{"formula": "K₂CuCl₄", "sg": "P4/mmm, no. 123", "case": "cell parameters taken from K₂PdCl₄", "xc": "optB88-vdW", "net spin moment [Bohr magnetons per atom]": 0.1}
{"formula": "ScLuAl₂O₆", "sg": "R3, no. 146", "xc": "PBE", "remark": "doubtful", "reciprocal of the direction-averaged inverse hole effective mass [m0]": 3.247}
{"formula": "ordered Ge₀.₁₂₅Si₀.₈₇₅", "sg": "Pmm2, no. 25", "case": "[100]–[010] shear strain: +3%", "xc": "r2SCAN", "lowest optical-branch frequency at the BZ center (negative for an imaginary mode) [cm⁻¹]": 116.1}
{"formula": "Ti3VAl2C2", "sg": "P3m1", "case": "+1% biaxial strain in the (0001) plane", "xc": "MACE-MPA-0 (machine-learned potential)", "E_strain [meV/atom]": 2.688, "mean in-plane stress σ∥ (positive = tensile) [GPa]": 3.165}